First-principles data

formula; symmetry; system; theory; remark; result
orthorhombic Lu₂O₆W; P2₁2₁2₁, #19; Wᵢ defect; HSE; "further charges may be stable; From another starting structure this defect rearranged the whole cell, so a lower form exists, its energies are upper limits, and its levels may be wrong"; "(+/0) donor level above the valence band 4.08 eV; (+/0) donor level below the conduction band 0.88 eV"
dolomite-type B₂BaO₆Ti; R3̄, #148; La(Ba) defect; HSE; "further charges may be stable; The perfect crystal gains by a distortion that a defect or a carrier set off in another calculation, so it is probably unstable at 0 K, and these numbers are for the undistorted form"; "(+/0) donor level above the valence band 3.53 eV; (+/0) donor level below the conduction band 0.71 eV"
BaYCuTe2Se; Cmcm; La on Ba's site; r2SCAN+rVV10 with HSE06 band edges; -; "(+/0) donor level above the valence band 1.24 eV; (+/0) donor level below the conduction band 0.03 eV"
rhombohedral ordered GeTe₀.₇₅Se₀.₂₅; R3m, #160; -; r2SCAN+rVV10; -; "first-neighbor distance r(Ge–Se) 2.61 angstrom; first-neighbor distance r(Ge–Te) 2.79 angstrom"
orthorhombic As₂O₁₀SrV₂(011) slab; P2₁2₁2₁, #19; outermost layer OAs (out of OAs₂), subsurface 2 O (out of O₅As) and OAs, from the bulk band edges; HSE; -; E_vac − E_VBM 7.77 eV
Cu2MgGeTe4; I-42m; Cu vacancy; DD-RSH-CAM; -; "(0/-) acceptor level above the valence band 0.05 eV; (0/-) acceptor level below the conduction band 1.05 eV"
monoclinic HfO₂; P2₁/c, #14; (Ta(Hf)–N(O)) defect complex; PBE0; "N_O–Ta_Hf(+6) has rearranged away from the named sites; N_O–Ta_Hf(+6) may not be converged; the host may rearrange around N_O–Ta_Hf(+5)"; (6+/5+) transition level above the valence band 0.67 eV
ZnSn0.125Ge0.875As2; I-42d; random alloy; r2SCAN+rVV10; -; E_f -0.22 eV per atom
orthorhombic Cu₂Er₂O₅(100) slab; Pna2₁, #33; outermost layer a half layer of O, subsurface Cu, Er, a half layer of O, O, 2 O, Er, Cu, Cu, Er, 2 O, O, 2 O, Er, Cu, Cu, Er, 2 O, O, 2 O, Er, Cu, Cu, Er, 2 O and O; r²SCAN; -; O surface-atom displacement along the outward normal, referenced to the slab center -0.12 angstrom
monoclinic RhSi(102̄) slab; P2₁/c, #14; outermost layer Si, subsurface Rh; r²SCAN; -; Si surface-atom displacement along the outward normal, referenced to the slab center -0.21 angstrom
hexagonal BN; P6₃/mmc, #194; -; r2SCAN+rVV10; -; "energy cost of exfoliation per unit area (ΔE_exf) 21.8 meV Å⁻²; per-atom exfoliation energy 59 meV per atom; single-layer ionization energy (IE) 6.04 eV; monolayer electron affinity 0.85 eV"
TaPt3; Pmmn; (100) surface, ending in TaPt3 over TaPt3; r²SCAN; -; "Ta surface-atom displacement along the outward normal, referenced to the slab center -0.18 angstrom; Pt surface-atom displacement along the outward normal, referenced to the slab center 0.01 angstrom"
orthorhombic AgSe₂Y; P2₁2₁2₁, #19; F(Se) defect, 4a (0.23, 0.99, 0.53), allowed μ_i giving the lowest defect ΔH_f; r2SCAN with HSE06 band edges; -; E_form (E_F at midgap) 1.69 eV
triclinic MoO₁₂Se₃Y₂; P1̄, #2; substitutional vanadium impurity at the molybdenum site; HSE; -; "(0/-) acceptor level above the valence band 1.02 eV; (0/-) acceptor level below the conduction band 3.16 eV"
ZrAl3-type InPd₃; -; V(Pd)× defect, 4d site (0, 0.5, 0.25), under Pd-rich conditions; r²SCAN; -; "formation energy before geometry optimization 1.22 eV; total magnetic moment change ΔM 0.0 Bohr magnetons"
TaFe₀.₂₅Ru₀.₇₅P; Pnma, #62; random solid solution; r²SCAN; -; V/N 13.6 Å³/atom